First-principles data

compound  symmetry  system  experiment  method  remark  result
cubic Cu  No. 225  Co_Cu-B_i pair, 108-site supercell, pair separation 1.83 Å, 4 common host neighbors, B coordinated by 5 Cu  -  DFT-r2SCAN  the functionals find different magnetic states; a lower filling of the d orbitals may be missing  local magnetic moment on Co 1.29 μ_B; local magnetic moment on B 0.05 μ_B
H-terminated 4H-SiC(0001) with one H bonded to every topmost Si  -  recoil ejection of SiH from the surface, kick 25° from the outward normal at a random open azimuth to the group SiH as a whole, which has 3 Si-C bonds to the surface and whose Si lies 1.49 Å below the highest atom, 0.98 nm² cell at 0 K  -  PBEsol on r2SCAN geometries  not checked against measurements  energy to remove a neutral SiH fragment to infinity without any relaxation 10.71 eV
amorphous In-Ga-Zn oxide (In:Ga:Zn = 5:1:3)  -  O atom (bonded to 1 In, 1 Ga and 1 Zn; 2.64 Å from the defect) at an O vacancy (charge 0; the missing O was bonded to 1 In, 1 Ga and 1 Zn; nearest metals Ga at 1.4 Å, Zn at 1.6 Å, In at 2.1 Å, Zn at 3.3 Å and Zn at 3.4 Å)  -  DFT-r2SCAN  not checked against measurements; a learned potential made the glass; with the core hole its sign may differ  O 1s BE shift (initial state only) vs. mean O BE of the defect-free film -0.16 eV; initial-state contribution to the O 1s binding energy shift, referenced to the same atom with no defect present 0.08 eV
HfO2  Pca21  Al on Hf's site next to N on O's site, charge -1, spin 1/2, on the O site with 3 Hf at a mean 2.10 Å, about C1 symmetry, nucleus: O with 3 Hf at 2.04 to 2.14 Å, 2.88 Å from the atom with the most spin  -  DFT-HSE06  the electron may be partly the host's own  smallest-magnitude principal value of the ¹⁷O hyperfine tensor -4.51 MHz; ¹⁷O principal hyperfine coupling constant (middle by magnitude) -4.58 MHz; principal component of A(¹⁷O) with the largest absolute value -14.2 MHz; core-polarization contribution to the ¹⁷O isotropic hyperfine coupling constant 2.41 MHz
tetragonal rutile SnO2  -  C_O, charge +3, spin 1/2, about C1 symmetry, nucleus: C with 2 O at 1.37 to 1.38 Å and 1 Sn at 2.18 Å, part of the defect and with the most spin  -  DD-PBE0 on HSE06 geometries  this charge is never the stable one; a lower, rearranged state exists  ¹³C Fermi contact term a 101 MHz; ¹³C anisotropic hyperfine parameter b (A∥ = a + 2b) 51.9 MHz; site spin magnetisation (Voronoi-cell integration) 0.490 electrons
reaction HCl* → Cl* + H* on Si-terminated MnP-type RhSi(011) (axes b < a < c) precovered with 15.2 F per nm²  -  surface cell area 1.58 nm²  -  r2SCAN+rVV10//rev-vdW-DF2  the same calculation in rev-vdW-DF2 missed its lab check on clean surfaces' barriers; the layer has a lower arrangement that the search missed; the surface itself rearranges; the layer rearranges into a lower form than its reference; may include a further rebuilding of the surface; the layer is metastable; only an estimate, as no saddle converged; a reactant or product has no intact minimum  ETS − E(gas-phase reactant) -0.08 eV; coverage-induced shift of the transition-state energy from its clean-surface value, both relative to the gas phase 0.18 eV
O-vacancy–2H complex near the interface of an amorphous Al2O3 overlayer on monolayer MoS2  -  1.5 Å deep in a-Al2O3, measured from interface 1  -  TASK  one site in one model; shallow levels aren't counted; the passivant doesn't stay bonded at the defect; includes a wider rearrangement of the stack; the defect moves or rebonds away from this site  thermodynamically stable charge state for a Fermi energy at the VBM of single-layer MoS2 4 e; stable defect charge at EC − EF = 0 in 1L MoS2 0.00 e
Mg substituting for Ti at the coincidence interface of C54 TiSi2(001) with Si-terminated 3C-SiC(111)  -  one solute atom per 0.59 nm², matched at 3:7 surface cells, rotated by 10.7°, SiC strained by 1.6% and 1%, with a the shortest axis and c the longest  -  RPBE  the same calculation in r2SCAN missed its lab check; an idealized interface, with no sites tried inside the SiC  Rice-Wang ΔW_sep per solute, solute retained on the cleaved TiSi2 surface (< 0 embrittling) -1.07 eV
In2O3 in the amorphous state  -  O atom (bonded to 4 In at 2.12 to 2.37 Å), quenched sample no. 7, free of defects  -  HSE06 on r2SCAN geometries  such values missed their lab check; a learned potential made the glass  ¹⁷O NMR quadrupolar coupling parameter C_Q -2.01 MHz
low quartz (SiO2)  -  As_Si-Hf_Si, charge 0, spin 1/2, about C1 symmetry, nucleus: As with 4 O at 1.72 to 1.86 Å, part of the defect and with the most spin  -  DD-PBE0 on HSE06 geometries  this charge is never the stable one  ⁷⁵As nuclear quadrupole coupling constant -115 MHz; site spin magnetisation (Voronoi-cell integration) 0.448 electrons
cubic Ni  No. 225  (331) slab, unreconstructed (111) vicinal  Ni (Fm-3m): mean surface energy = 1.86 J/m²  LDA on rescaled PBEsol geometries  not checked against measurements  specific surface energy 2.89 J m⁻²
homogeneous gas-phase protolytic reaction between RuCl4 and N2H4 producing Ru(NH2NH)Cl3 and HCl  -  -  -  r2SCAN-D4//ωB97X-D3(BJ)  the same calculation in ωB97M-V missed its lab check on transition metals' reaction enthalpies; a ground state's spin is unsure  reaction enthalpy ΔHr (298 K) -75.0 kJ/mol
hydrogen-terminated germanium (110) with one Ge-H bond per top-layer atom  -  etch step (*Ge)(*GeH)2Ge(NH2) + H2O(g) → (*Ge)(*GeH)Ge(NH2)(OH) + *GeH2 (H2O breaking the Ge-Ge chain bond), 1.36 nm² surface cell  -  r2SCAN+rVV10  not checked against measurements  ΔE_ads prior to reaction (< 0 when bound) -0.37 eV; E(product) − E(separated reactants) 0.95 eV
N on Si's site with added H near the interface of nitrided SiO2 on 4H-SiC(11-20)  -  2.3 Å into the 4H-SiC from interface 1  -  TASK  one site in one model; shallow levels aren't counted; the passivant doesn't stay bonded at the defect; includes a wider rearrangement of the stack; its depth differs with its charge  q(EF = E_VBM), 4H-SiC 2 e; equilibrium charge state at EF = EC in 4H-SiC 0.00 e
bare w-ZnO(10-10)  -  F atom (in F5W; bonded to W, and to Zn of the surface) of the adsorbed product of the step WF6 → WF5* + F*, θ = 0.75 nm⁻²  -  r2SCAN ΔSCF on r2SCAN+rVV10 geometries  not checked against measurements; the product may have lower forms; less sure, as electrons probably drifted into a level that the hole pulls down  ΔBE(F 1s) vs. F bonded to W in WF6(g) -2.20 eV; screening contribution to the F 1s binding energy shift with respect to F bound to W in gaseous WF6 -1.32 eV
Si-N bond scission by aqueous HF in Si(NHSiH3)2(NH2)-NHSiH3 (a model cluster for Si3N4)  -  3 additional explicit H₂O, etchant at 1 mol L⁻¹, associative reaction path  -  PBE0-D3(BJ)/SMD//B3LYP-D4  this method missed its lab check  relative free energy at 25 °C of the adduct formed as the second intermediate, with the sum of the isolated reactants set to zero 27.5 kJ/mol; Gibbs free energy change at 25 °C from the isolated reactants to the third transition state (transfer of hydrogen) 29.4 kJ/mol; ΔG(INT3, adduct) vs. separated reactants at 25 °C -4.9 kJ/mol